Calculated properties

Formula	Symmetry	Functional	Remark	Mixing energy relative to SiGe and SiC in the F-43m structure [meV/atom]
Si2GeC	P-4m2	PET-MAD-S 1.6 (machine-learned potential)	doubtful: the cell and its end members may not have kept one structure	437.4